First-principles data

formula	space group	case	functional	remark	result
OH-terminated α-Al2O3(0001) with a bridging-OH coverage of 15.3 per nm²	-	reaction O-H* + HfBr4 → O-HfBr3* + HBr (first ligand exchange), 1.37 nm² cell	ωB97M-V//r²SCAN+rVV10	not checked against measurements	E_ads before reaction (negative = bound) -2.96 eV; energy of the separated products relative to the separated reactants -1.82 eV; energy of the separated products relative to the separated reactants, at the best site found -2.15 eV; reaction energy ΔE, separated reactants → adsorbed products (before desorption) -2.22 eV; desorption energy of the gaseous product 0.40 eV
TiSi2(001) (Strukturbericht C54, clean surface)	-	surface Ti atom (bonded to 7 Si, and to Cl and 2 Si of the adsorbate; 0.1 Å above the adsorbate-free surface's top heavy atom) beside reacted Si2Cl6 (split into Cl2Si2 (on Si and Ti), 3 × Cl (on Ti) and Cl (on Si and Ti)), coverage 0.64 per nm²	RPBE ΔSCF on r²SCAN+rVV10 geometries	its lab check passed, but had no case like this; the thin slab distorts; the surface is metastable, as it has a lower form; other products may be lower	Ti 2p3/2 CLS relative to the substrate component 0.60 eV
amorphous In-Ga-Zn-O (In:Ga:Zn = 3:1:2)	-	O atom (bonded to 3 In and 1 Zn at 2.07 to 2.30 Å), defect-free, quenched sample 3	r²SCAN with semicore states	such values missed their lab check; a learned potential made the glass; the sign means little, as η is near 1	¹⁷O quadrupole coupling constant (C_Q) -2.30 MHz
γ-TiH	P42/mmc	r2SCAN structure	LAK + Boltzmann transport with a constant relaxation time	the same calculation in r2SCAN missed its lab check on Hall coefficients for a constant mean free path; the lattice has imaginary phonons at 295 K in one or more functionals; a component's sign depends on the scattering that is assumed; so anisotropic that a polycrystal's value can lie far from the mean	normal Hall coefficient at 295 K (low field along a, negative for n-type conduction) 0.362 ×10⁻¹⁰ m³/C; initial slope dρ_H/dB of the ordinary Hall resistivity at 295 K for B ∥ c (negative if electron-like) 2.73 ×10⁻¹⁰ m³/C; low-field ordinary Hall constant at 295 K, averaged over field directions (positive if hole-like) 1.15 ×10⁻¹⁰ m³/C
GaN	-	interstitial sodium (Na(i))	DFT-r2SCAN	-	shortest Na–N bond length, q = +1 2.12 angstrom
the aqueous cleavage of the Ge-O bond of Ge(OH)3-OH by H2O2 (keeping its O-O bond)	-	3 further explicit waters, etchant at 1 mol/L, associative path	PBE0-D3(BJ)/SMD//B3LYP-D4	this method missed its lab check	ΔG‡(25 °C, largest rise from reactants or any earlier minimum) 62.6 kJ/mol; log₁₀(k_TST/s⁻¹) per bond (25 °C, [etchant] = 1 M) 1.8
the Au vacancy on Au-terminated fluorite AuAl2(100)	-	ideal cut, lowest-energy termination	PBEsol + transition-state theory with r²SCAN vibrations	the same calculation in r2SCAN missed its lab check on pure metals' adatoms; its lowest form is 2 × Au vacancy plus Au on Al's site plus Al adatom; a lower path may exist; this ideal face wouldn't be stable in equilibrium	log10 D_defect (cm²/s) at 300 °C -12.0
gas-phase dissociative electron attachment e⁻ + InMe3(OH2) → InMe3⁻ + H2O	-	-	PBE0-D3(BJ)//ωB97X-D3(BJ)	not checked against measurements	minimum energy thermochemically required for the reaction at 0 K 0.12 eV
the reactant complex of the gas-phase ligand exchange PtF6 + Al(CH3)3 → Pt(CH3)F5 + Al(CH3)2F	-	triplet	PW6B95-D3(BJ)//ωB97X-D3(BJ)	not checked against measurements; strong spin-orbit coupling is left out	enthalpy relative to the separated reactants at 298 K -446.4 kJ/mol
aqueous cleavage of the Si-Si bond of SiH2(OH)-SiH2PH2 (a cluster model of phosphorus-doped silicon) by water	-	3 further explicit waters, in pure water, direct path with no adduct	r²SCAN-D4/SMD//B3LYP-D4	this method missed its lab check; the change with temperature is unreliable	log10 of the pseudo-first-order Eyring rate constant per bond in s⁻¹ at 80 °C in pure water -3.3; log10 of the pseudo-first-order Eyring rate constant per bond in s⁻¹ at 160 °C in pure water -1.8
intermediate in the aqueous cleavage of the Si-H bond of SiH(SiH3)2-H (a cluster model of silicon) by water	-	3 further explicit waters, in pure water, associative path; at this point: adduct	ωB97M-V/SMD//B3LYP-D4	-	Wiberg bond index of the Si–H bond to the leaving group 0.91; IAO charge on the central Si atom 0.37 e; IAO atomic charge on the departing H atom -0.16 e; Wiberg index of the Si–O bond just formed 0.31
reaction [AsCl(OH)2] + Cl⁻ + H⁺ ⇌ [AsCl2(OH)] + H2O in aqueous solution	-	-	ωB97M-V/C-PCM//B3LYP-D4 with no outer waters and a literature proton hydration energy	not checked against measurements, and ωB97M-V/SMD's mean absolute error on binding constants is 8.1 log units	decadic logarithm of Keq at 25 °C -3.4